Simulation summary

compound & case & functional & remark & result \\
\hline
β-Si$_3$N$_4$(0001) surface with 6.0 NH$_2$ and 6.0 NH groups per nm² & surface N atom (bonded to H and Si, and to Mo of the adsorbate; donating an H bond to N; level with the adsorbate-free surface's top heavy atom) beside the adsorbed product of the step N-H* + Mo(NtBu)2(NMe2)2 → N-Mo(NtBu)2(NMe2)* + HNMe2, coverage 0.67 per nm² & r²SCAN ΔSCF on r²SCAN+rVV10 geometries & its lab check passed, but had no case like this; the product may have lower forms & core-level N 1s binding energy (from the vacuum level of the adsorbate-free surface, calibrated to one measured line) 400.84 eV; core-level N 1s binding-energy shift (relative to the substrate's own line) 0.42 eV; initial-state part of the N 1s shift (relative to the substrate's own line) 0.70 eV; final-state (screening) part of the N 1s shift (relative to the substrate's own line) -0.28 eV \\
SiO$_2$(101) (α-cristobalite, single SiOH: 4.9 nm⁻²) & N atom (in Cl2H2NSi; bonded to 2 H and Si; accepting an H bond from O, donating an H bond to O) of the adsorbed product of the step O-SiCl3* + NH3 → O-SiCl2(NH2)* + HCl (earlier: SiCl4 binds at O-H and loses Cl as HCl), coverage 0.61 per nm² & PBEsol ΔSCF on r²SCAN+rVV10 geometries & its lab check passed, but had no case like this; the product may have lower forms & core-level N 1s binding energy (from the vacuum level of the adsorbate-free surface, calibrated to one measured line) 405.03 eV \\